## CH3 adsorbed on Ru(0001) precovered with 1.3 cod per nm², 1.59 nm² cell, cod: 1,5-cyclooctadiene
RPBE//rev-vdW-DF2 results
remark: the same calculation in rev-vdW-DF2 missed its lab check on clean surfaces; the clean surface's cell may differ in width
change in E_ads with respect to the pristine surface (positive = less strongly bound): 0.26 eV

## MoCp2Cl2 adsorbed on Mo(110) precovered with 9.1 NH per nm², 1.75 nm² surface supercell
rev-vdW-DF2 results
remark: this method missed its lab check on clean surfaces; the layer rearranges into a higher form than its reference, and a lower one may exist; an adsorbed state may be short-lived; it may split as it lands; the layer has a lower arrangement that the search missed; it binds differently on the clean surface
change in E_ads with respect to the pristine surface (positive = less strongly bound): 1.73 eV